Computed values

compound & symmetry & case & functional & workfunction [eV] \\
\hline
BaScCo4P4 & P4/mmm & (100) surface, ending in BaCo2P2 over ScCo2P2 & r2SCAN & 3.35 \\
Sc5ZrIn6 & Immm & (100) surface, ending in Sc5ZrIn6 over Sc5ZrIn6 & r2SCAN & 3.84 \\
LuCu$_2$(011) surface & Imma & top layer Cu, then LuCu & r2SCAN & 3.85 \\
shandite-type Ni$_3$Sn$_2$S$_2$(0001) surface & - & top layer half a layer of Sn, then S & r2SCAN & 4.71 \\
ordered Hf$_{1.5}$Zr$_{1.5}$In(001) surface & Pmmm & top layer HfZr, then ZrIn & r2SCAN & 3.97 \\
EuTl$_3$(110) surface & Pm$\bar{3}$m & top layer 2 Tl, then EuTl & r2SCAN & 3.77 \\
Zr$_4$C$_3$O(010) surface & Cmmm & top layer Zr$_2$C$_2$, then Zr$_2$CO & r2SCAN & 3.24 \\
Sc3ZrO & Cm & (110) surface, ending in 2 Sc over O & r2SCAN & 3.04 \\
HfZrCN(0001) surface & R3m & top layer half a layer of N, then Zr & r2SCAN & 4.79 \\
TaCo$_3$(01$\bar{1}$2) surface & R$\bar{3}$m & top layer 2 Co, then TaCo & r2SCAN & 4.88 \\
Ca$_3$ScAl$_8$(01$\bar{1}$2) surface & R3m & top layer 2 Ca, then 2 Al & r2SCAN & 2.81 \\
TiTa$_5$C$_4$(100) surface & C2/m & top layer Ta$_2$C, then TiTaC$_2$ & r2SCAN & 4.39 \\
Cr3Si-type Nb$_3$Pt(110) surface & - & top layer half a layer of Nb, then Nb and Pt & r2SCAN & 3.99 \\
Ba$_3$Zn$_4$Si$_2$(100) surface & C2/m & top layer Zn, then Si & r2SCAN & 3.11 \\
ordered TiGe$_{1.5}$Si$_{0.5}$(010) surface & Pmma & top layer TiGe$_2$, then TiGeSi & r2SCAN & 4.40 \\
BaMgGe(100) surface & P4/nmm & top layer half a layer of BaMgGe, then BaMgGe & r2SCAN & 2.47 \\
Y$_5$Tl$_3$(10$\bar{1}$0) surface & P6$_3$/mcm & top layer YTl, then Y & r2SCAN & 3.54 \\
Fe$_2$Co$_3$Ni$_2$(112) surface & C2/m & top layer Fe$_2$Co$_3$Ni$_2$, then Fe$_2$Co$_3$Ni$_2$ & r2SCAN & 4.92 \\
SrMg$_2$ Laves phase(10$\bar{1}$0) surface & - & top layer Sr$_2$Mg, then 2 Mg & r2SCAN & 2.77 \\
GaAl2C & P63/mmc & (10-10) surface, ending in Ga (out of GaAl2) over 2 Al (out of GaAl2) and 2 C & r2SCAN & 3.85 \\
Gd$_3$Sn$_7$(001) surface & Cmmm & top layer GdSn$_4$, then Gd$_2$Sn$_3$ & r2SCAN & 4.14 \\
Ti$_4$Cr$_3$Mn$_5$(011) surface & Amm2 & top layer Ti$_2$Mn, then CrMn & r2SCAN & 4.07 \\
BaCu$_5$AgP$_2$(101) surface & P4/mmm & top layer P, then Cu & r2SCAN & 3.89 \\
La$_6$PS$_5$(131) surface & C2/m & top layer La$_6$PS$_5$, then La$_6$PS$_5$ & r2SCAN+rVV10 & 2.16 \\
BaYCoMnO$_5$(001) surface & Pm & top layer Mn, then 2 O & r2SCAN & 3.21 \\
GdAl$_2$(111) surface & Fd$\bar{3}$m & top layer Gd, then Al & r2SCAN & 3.11 \\
NiPt$_5$(103) surface & P4/mmm & top layer NiPt$_5$, then NiPt$_5$ & r2SCAN & 5.50 \\
LaAu$_3$In$_4$(001) surface & P4/mmm & top layer half a layer of Au, then 2 In & r2SCAN & 4.58 \\
PdAl$_2$(100) surface & Fm$\bar{3}$m & top layer half a layer of Pd, then 2 Al & r2SCAN & 3.99 \\
Y$_{10}$Ga$_3$Sb$_3$(10$\bar{1}$1) surface & P$\bar{6}$2m & top layer YGa, then YSb & r2SCAN & 3.40 \\
LaCr$_2$Si$_2$C(001) surface & P4/mmm & top layer La, then Si & r2SCAN & 2.69 \\
Sc$_2$Ni$_2$Sn(110) surface & P4/mbm & top layer Ni, then Sc$_2$Ni$_2$ & r2SCAN & 4.14 \\